First-principles data

Formula  Space group  System  Theory  Remark  Result
LaAg3Al2  P6/mmm  r2SCAN structure  r2SCAN with spin–orbit coupling + Boltzmann transport with a constant relaxation time  the same calculation in r2SCAN missed its lab check on Hall coefficients for a constant mean free path  normal Hall coefficient at 295 K (low field along a, negative for n-type conduction) 0.111 ×10⁻¹⁰ m³/C; normal Hall coefficient at 295 K in a weak magnetic field parallel to c (negative for n-type conduction) 5.40 ×10⁻¹⁰ m³/C; ordinary Hall coefficient R0 in the weak-field limit at 295 K, averaged over directions (negative for electron-like carriers) 1.87 ×10⁻¹⁰ m³/C
amorphous SiO2 surface bearing 4.1 OH groups per nm²  -  reaction O-H* + InCp → O-In* + CpH (InCp = (cyclopentadienyl)indium), in-plane cell area 1.45 nm², pressure of the gas 10 Pa  transition-state theory on rev-vdW-DF2//r2SCAN+rVV10  this method missed its lab check on sticking probabilities; one patch of a glass that a learned potential made; the slab has a lower form  log10 of the rate constant of the reverse reaction in s⁻¹ at 250 °C 7.9; log10 of the reaction probability at 250 °C -3.1
the gas-phase dissociative ionization e⁻ + ScCl3(PH3) → ScCl3 + PH3⁺ + 2 e⁻  -  -  CCSD(T)//ωB97X-D3(BJ)  not checked against measurements  thermochemical threshold at 0 K 10.77 eV
bare (0001) face of ruthenium  -  reaction HfCp(NMe2)3 → C11H22HfN3* + H* (by C-H scission; HfCp(NMe2)3 = (cyclopentadienyl)tris(dimethylamido)hafnium) at a full inhibitor layer of acetylacetone (enol) (bound by Hacac → C5H7O2* + ½ H2; 2.5 per nm²), less one molecule per cell,, in-plane cell area 1.57 nm², pressure of the gas 10 Pa  transition-state theory on rev-vdW-DF2//r2SCAN+rVV10  not checked against measurements; with estimated vibrations  log10 of the surface reaction rate constant relative to the adsorbed state, k in s⁻¹, T = 250 °C 4.4
hexagonal GeO2  -  N(O), ground-state configuration in each charge state  r²SCAN  the supercell may bias an open shell's anisotropy; not checked against measurements  rate of change of formation energy with (001) in-plane biaxial tensile strain at charge 0 -8 meV/%; dE_f/dε for uniaxial stress ∥ [100] (ε > 0 in tension, q = 0, min. over orientations) -17 meV/%; highest slope of formation energy vs. tensile strain among defect orientations, uniaxial stress along [100], charge 0 5 meV/%
tetragonal HfCuSiAs  P4/nmm  after r2SCAN structural relaxation  r2SCAN + Boltzmann transport with a constant mean free path  this method missed its lab check; the bands' parts of the mean Hall coefficient nearly cancel, so unequal scattering could change even its sign; so anisotropic that a polycrystal's value can lie far from the mean  apparent carrier conc. n_Hall at 295 K (from magnitude of avg. RH) 0.990 ×10²² cm⁻³; Hall mobility per nm of mean free path at 295 K 2.13 cm2/V·s
cubic W  Im-3m  Na dissolved  r²SCAN  this method missed its lab check on differences between solutes  equilibrium vacancy-mechanism diffusion activation energy Q, measured from its lowest-energy site 5.15 eV
gas-phase reaction Al(dmap)Cl2 → AlHCl2 + CH3N(CH3)CH2C(CH3)O  -  dmap: 1-dimethylamino-2-propoxide  optB88-vdW//PBE0-D3(BJ)  the same calculation in ωB97M-V missed its lab check on main-group barriers; the saddle lies below the separated products  activation enthalpy of an individual reaction step at 298 K 223.2 kJ mol⁻¹
(0001) surface of β-Si3N4 with 6.0 OH and 6.0 NH groups per square nanometre  -  reaction N-H* + Hf(OiPr)4 → N-Hf(OiPr)3* + iPrOH (Hf(OiPr)4 = tetraisopropoxohafnium), 1.50 nm² supercell  optB88-vdW//r2SCAN+rVV10  not checked against measurements; the slab has a lower form  ΔE, separated reactants → adsorbed products -1.13 eV; ΔE_rxn (separated reactants → separated products) -0.54 eV; annealed-surface reaction energy, separated reactants to separated products -0.69 eV; product desorption energy 0.59 eV
Σ5 (210)[001] symmetric tilt grain boundary in fcc Ir  -  laterally clamped tension normal to the boundary at 0 K, bicrystal with 30 sites, least width 3.9 Å, boundary spacing 13 Å, 450 eV energy cutoff, clean bicrystal length as gauge length, tension counted positive  PBEsol  -  stress along the loading direction at 0% strain 0.4 GPa; stress along the loading direction at 3% strain 16.4 GPa; stress along the loading direction at 6% strain 27.8 GPa
single W adatom on Cu(111) with 0.25 ML In substituted into the top layer  -  -  r2SCAN+rVV10  the adatom is metastable, as it's lower once it enters or rearranges the surface; functionals disagree on its spin; the added element's arrangement is assumed  minimum adatom–Cu distance in the ground-state adsorption geometry 2.48 Å; perpendicular height over the clean surface's highest atom, in the most favorable site 1.11 Å; net Bader charge at the lowest-energy adsorption site 0.16 e; adatom spin moment magnitude (Hirshfeld) at the preferred adsorption site 2.66 μB
otherwise H-covered 4H-SiC(0001) with bilayer steps  -  reaction SiH2Cl* + H* → SiH2* + HCl(g) (elimination from an adsorbed fragment; the group's Cl leaves with the other site's H) at an atom of a step's edge and the lower terrace's nearest (C-SiH2Cl and Si-H), 2.62 nm² cell  rev-vdW-DF2//r2SCAN+rVV10  not checked against measurements; the reference surface relaxed to a lower form  reaction energy with products at infinite separation 1.43 eV; surface reaction energy excluding product desorption 1.27 eV; E_des of the gaseous product 0.16 eV
YF3(010)  -  reaction Y(NMe2)3* → Y vacancy + Y(NMe2)3(g) at a top Y atom (originally bonded to 8 F), 1.66 nm² cell  RPBE//r2SCAN+rVV10  not checked against measurements; a state may be metastable  desorption energy (E_des) of the etch product -0.01 eV
gas-phase reaction Rh(allyl)3 → Rh(allyl)2 + allyl  -  -  r2SCAN-D4//PBE0-D3(BJ)  not checked against measurements  bond-breaking enthalpy at 298 K 191.0 kJ mol⁻¹
amorphous In-Ga-Zn oxide (In:Ga:Zn = 3:2:1)  -  interstitial H (charge -1)  r²SCAN  not checked against measurements; a learned potential made the glass; without the cell's charged background, about 0.2 eV higher per unit of positive charge; with the core hole its sign may differ; some sites aren't minima in HSE06; some sites include a lasting rearrangement of the glass; most sites probably have a lower form  ΔBE(O 1s) (initial state, with defect minus without for the same atoms, mean over O at r ≤ 4 Å from the defect, 7-site average) -0.10 eV; O 1s core-level shift ΔEB in the initial-state approximation, averaged over all O within 4 Å of the defect and referenced to those atoms without the defect (lowest value among 7 sites) -0.20 eV; initial-state O 1s BE shift (avg. over O within 4 Å of the defect vs. same atoms without it, max. of 7 sites) 0.00 eV
monoclinic VP2  C2/m  -  rev-vdW-DF2  not checked against measurements  harmonic Gibbs free energy of formation at 200 °C from solid V and black phosphorus -0.620 eV atom⁻¹; harmonic Gibbs free energy of formation at 300 °C from solid V and black phosphorus -0.613 eV atom⁻¹; harmonic Gibbs free energy of formation at 400 °C from solid V and black phosphorus -0.605 eV atom⁻¹